Simulation summary

crystal, case, functional, remark, result
H-covered Ge(111) surface, "band of the symmetric As-H stretch of AsH2 bonded to Ge (one mode per cell) at the reacting site after the step AsH3(g) + H* → AsH2* + H2(g) (at a surface Ge atom), lateral cell size 1.2 nm²", r²SCAN+rVV10, the product may have lower forms, mean length of the stretching bonds 1.523 Å; Cartesian force constant between the bond's two atoms (along the bond) 16.6 eV/Å²
amorphous SiO2 with 4.1 OH per nm², "band of the antisymmetric C-H stretch of CH2 bonded to two C (mixed with the antisymmetric C-H stretch of CH2 bonded to C and Si; one mode per cell) at the reacting site after the step O-H* + Si(nPr)Cl3 → O-Si(nPr)Cl2* + HCl, 1.5 nm² cell", r²SCAN+rVV10, "one small patch, and a learned potential made the glass; the product may have lower forms", mean length of the stretching bonds 1.096 Å; Cartesian force constant between the bond's two atoms (along the bond) 28.9 eV/Å²; share of the named motion in the band 65 %
β-Si₃N₄(0001) covered with NH₂ (6.0 nm⁻²) and NH (6.0 nm⁻²), "band of the antisymmetric N-H stretch of weakly hydrogen-bonded NH2 bonded to Si (3 modes per cell) at the reacting site before the step N-H* + Si(nPr)Cl3 → N-Si(nPr)Cl2* + HCl, lateral cell size 1.5 nm²", r²SCAN+rVV10, -, mean length of the stretching bonds 1.011 Å; Cartesian force constant between the bond's two atoms (along the bond) 41.8 eV/Å²; hydrogen-bond length from H to N 2.24 Å
hydrogen-terminated silicon (100)-(2×1) with one hydrogen atom at each end of every dimer, "band of the Si-H stretch of SiH bonded to three Si (one mode per cell) at the reacting site before the step Si-H* + Hf(NEtMe)4 → Si-NEtMe* + HfH(NEtMe)3, lateral cell size 1.2 nm²", rev-vdW-DF2, -, mean length of the stretching bonds 1.505 Å
Ru(0001) (clean), "band of the antisymmetric B-Cl stretch of Cl bonded to B and Ru (mixed with the Ru-B stretch of B bonded to two Cl and three Ru; one mode per cell) at the reacting site after the step BCl3 → BCl2* + Cl*, lateral cell size 1.0 nm²", PBEsol, the product may have lower forms, mean length of the stretching bonds 1.875 Å
dimerized 2×1 (100) surface of Si₀.₅Ge₀.₅ with one hydrogen atom chemisorbed on each dimer atom, "band of the Ge-H stretch of GeH bonded to three Si (one mode per cell) at the reacting site before the step Si-H* + MoO2Cl2 → Si-MoO2Cl* + HCl, lateral cell size 1.2 nm²", rev-vdW-DF2, one random arrangement of the alloy, mean length of the stretching bonds 1.554 Å
AlN(0001) with OH and H₂O coadsorbed in a 3:1 ratio and occupying all top-layer Al sites, "band of the O-H stretch of weakly hydrogen-bonded OH bonded to Al (the lower in wavenumber of 2 such; 5 modes per cell), lateral cell size 1.0 nm²", PBEsol, the slab has an unscreened polarization field, mean length of the stretching bonds 0.981 Å
hydroxylated α-Al₂O₃(0001) slab bearing 15.3 bridging OH per square nanometer of surface, "band of the O-H stretch of OH bonded to two Al (one mode per cell) at the reacting site after the step O-H* + O-MoF5* → (O)2MoF4* + HF (earlier: MoF6 binds at O-H and loses F as HF), lateral cell size 1.4 nm²", PBEsol, the product may have lower forms, mean length of the stretching bonds 0.971 Å
hydroxylated m-HfO₂(1̄11) with 2.3 terminal and 2.3 bridging OH groups per nm², "band of the O-H stretch of hydrogen-bonded OH bonded to two Hf (2 modes per cell) at the reacting site before the step O-H* + Hf(OMe)4 → O-Hf(OMe)3* + MeOH, lateral cell size 1.3 nm²", PBEsol, -, mean length of the stretching bonds 1.030 Å